Simulation summary

Within HSE06-D3(BJ)//r2SCAN+rVV10, the reaction O-H* + O-Ti(OEt)3* → (O)2Ti(OEt)2* + EtOH (later ligand exchange; following O-H* + Ti(OEt)4 → O-Ti(OEt)3* + EtOH; the grafted Ti is bonded to one O of the surface) on OH-terminated amorphous SiO₂ (4.1 OH nm⁻²) (1.45 nm² supercell) (remark: one patch of a glass that a learned potential made) is found to have a theoretical HOMO–LUMO gap of the thin slab before reaction (including surface states) of 5.91 eV, a slab HOMO energy vs. vacuum before reaction of -7.81 eV, a lowest unoccupied energy level of the starting slab with respect to vacuum of -1.89 eV and a theoretical thin-slab band gap including surface states at the transition state of 5.43 eV. The etch step (*N)2(*NH)Si(OH) + H2O(g) + H2O(g) → (*N)2Si(OH)2···*NH2 + H2O(g) (H2O adding across the Si-N back bond (to *NH), with a second H2O as the proton's relay) on a-Si₃N₄ with 4.3 NH₂/nm² and 4.3 NH/nm² (the Si of the starting SiON₃ unit, with bonds of 1.64 Å to O and 1.71, 1.79, 1.86 Å to N, 1.16 nm² cell) was studied in HSE06-D3(BJ)//r2SCAN+rVV10 (remark: one patch of a glass that a learned potential made; one site of one small amorphous model; other bonds change too; the surface is metastable, as it has a lower form), where its theoretical band gap of the thin slab at the transition state, including surface states equals 4.66 eV.